Calculated properties

Within RPBE on r2SCAN geometries, a lattice W atom given an initial recoil energy in tungsten disulfide (2H phase, S coordination 6, 150 atoms, 0 K, r2SCAN+rVV10 a and c, Miller-Bravais recoil direction [-0.32 1 -0.68 -0.47], 16° from the nearest bond, impact parameter 0.7 Å relative to the S atom 2.3 Å ahead, one trajectory, recoil energy 18.8 eV) (remark: not checked against measurements) is found to have a trajectory's peak potential energy above that of the defect-free crystal of 14.90 eV.
A lattice Ga atom given an initial recoil energy in gallium nitride [P63mc] (B4 (wurtzite) structure, knock-on atom with 4 bonds to N, 192-atom box at 0 K, impulse tilted about 3° from one bond and directed towards its other end, 3° from aiming at a first neighbour, at 108° to the c axis, N atom at forward distance 1.9 Å and lateral offset 0.1 Å, one simulation with 27.1 eV initial kinetic energy) was studied in r2SCAN molecular dynamics, where its recoil atom displacement after 5.2 fs equals 0.44 Å, its recoil atom displacement after 7.81 fs equals 0.64 Å, its recoil atom displacement after 11.68 fs equals 0.89 Å, its recoil atom displacement after 17.33 fs equals 1.16 Å, its recoil atom displacement after 26.34 fs equals 1.50 Å and its recoil atom displacement after 39.35 fs equals 1.85 Å.
Within G0W0@ωB97X-D3(BJ)//ωB97X-D3(BJ), gaseous Hf(NMe2)4 (name: tetrakis(dimethylamido)hafnium (TDMAH)) (remark: not checked against measurements) is found to have a binding energy of occupied level 13 counted down from the HOMO, degenerate levels counted once of 22.6 eV, a binding energy of occupied level 14 counted down from the HOMO, degenerate levels counted once of 26.8 eV and a binding energy of occupied level 15 counted down from the HOMO, degenerate levels counted once of 39.1 eV.
the gas-phase protonolysis TS for SiCl(CH3)2(OH) + H2O → SiCl(CH3)(OH)2 + CH4 (on the S = 0 spin surface) was studied in ωB97X-D3(BJ), where its d(H–C) of the forming bond equals 1.32 Å and its H–C Mayer bond order (forming bond) equals 0.46.
Within ωB97X-D3(BJ), gaseous Fe(OAc)3⁺ (triplet, cation of: tris(acetato)iron) is found to have a length of the shortest bond between central Fe and ligand O of 1.853 Å, a longest center-to-ligand Fe–O distance of 1.924 Å, a smallest ∠(O–Fe–O) of 69 deg and a max. bond angle O-Fe-O of 165 deg.
Within HSE06, Sr on Al's site in Al2SbAs [P-4m2] (an ordered alloy) (remark: not checked against measurements) is found to have a maximum stable charge state of 1 e and a lowest value of q among the stable charge states of -1 e.
Within rev-vdW-DF2, the reaction Rh(acac)(cod)* → Rh(cyclo[CH2CH2CHCHCH2CHCHCH])(acac)* + H* on Rh(211) precovered with 7.9 NH per nm² (1.78 nm² cell, acac: acetylacetonate, cod: 1,5-cyclooctadiene) (remark: this method missed its lab check on clean surfaces' barriers; the surface itself rearranges) is found to have an intrinsic activation energy of the surface step, from the adsorbed reactant of 1.39 eV.
Within r2SCAN+rVV10, one NH3 molecule in a-As2Se3 (static geometry at the minimum-energy site of one simulation cell, centre 2.56 Å from the closest atom of the guest-free glass, closest contact N···As = 2.50 Å) (remark: a learned potential made the glass) is found to have a 7th highest harmonic frequency of the guest (host atoms fixed) of 440 1/cm, a 8th highest harmonic frequency of the guest (host atoms fixed) of 430 1/cm, a 9th highest harmonic frequency of the guest (host atoms fixed) of 220 1/cm, a 10th highest harmonic frequency of the guest (host atoms fixed) of 190 1/cm, a 11th highest harmonic frequency of the guest (host atoms fixed) of 150 1/cm and a 12th highest harmonic frequency of the guest (host atoms fixed) of 120 1/cm.